First-principles data

Calculations on RuSi₂ (Cmce) with r²SCAN yield a G of 123 GPa and an elastic modulus of 306 GPa.

With r²SCAN, we obtain for CdMg₄O₅ (I4/m) a G of 105 GPa and an elastic modulus of 258 GPa.

With r²SCAN, we obtain for CuCa₂Si₃ (P6/mmm) a G of 57 GPa and an elastic modulus of 136 GPa.

Calculations on AlGaFeSe₄ (I4̄) with r²SCAN yield a G of 23 GPa and an elastic modulus of 58 GPa.